DFT results

monoclinic Hg5ZnBe2S8 (space group C2) was studied in MACE-MPA-0 (machine-learned potential), where its lowest optical phonon at the zone centre (negative if imaginary) equals 29.97 cm⁻¹.
rhombohedral SbInF6 (space group R-3) (-2.25% (0001) biaxial strain, out-of-plane dimension fixed) was studied in r2SCAN meta-GGA, where its energy relative to the unstrained cell equals 3.133 meV/atom and its mean in-plane stress, positive in tension equals -0.785 GPa.
Within HSE06 hybrid DFT, monoclinic NbHfSe2Te2 (space group C2/m) (under biaxial strain of +0.5% in the (100) plane) is found to have a calculated band gap of 0.00 eV.
tetragonal Pd5VAs (space group P4/mmm) was studied in DFT (PBEsol) (remark: without LO-TO splitting), where its highest zone-center phonon equals 250 cm-1.
Within HSE06 hybrid DFT, hexagonal CaBaNH (space group P63mc) (+2.4% uniaxial strain parallel to [0001]) is found to have a lattice constant a of 4.278 Å, a lattice constant c of 9.914 Å, a density of 4.067 g/cm³, a mean distance to the nearest neighbour of 2.435 Å, a shortest distance from Ba to its first shell of neighbours of 2.479 Å and a mean transverse strain of -0.386 %.
monoclinic Sn2Ga4Ba3 (space group C2/m) was studied in r2SCAN meta-GGA, where its mean distance from the Sn site to its 3 nearest neighbours equals 2.698 Å.
rhombohedral Al3Se4 (space group R-3m) was studied in r2SCAN+D3(BJ), where its formation energy equals -0.83 eV/atom.
monoclinic Au9CuAg2 (space group C2/m) was studied in EAM (force field), where its volume equals 16.5 Å³/atom.
monoclinic Sr2Cs2STe2 (space group C2/m) was studied in r2SCAN meta-GGA, where its hole mass (harmonic mean over directions) equals 2.371 m_e.
Within r2SCAN+rVV10, trigonal WHfS2Se2 (space group P-3m1) is found to have a lowest optical phonon at the zone centre (negative if imaginary) of 25.61 cm⁻¹.
Within SOGGA11, trigonal InBSb2 (space group P3m1) is found to have a formation energy of 0.34 eV/atom.
wurtzite HgS was studied in AM05, where its bulk modulus equals 58 GPa. In the lab, HgS (α (cinnabar), P3121) shows a bulk modulus of 19.4 GPa (298 K).